Calculated properties

compound	space group	theory	theoretical density [g/cm^3]	signed distance to the hull of all other phases (positive above) [meV per atom]	E_coh [eV per atom]	total DOS at the Fermi energy [per eV per atom]
Hf3CS2	P63/mmc	r²SCAN	10.85	2	6.99	0.173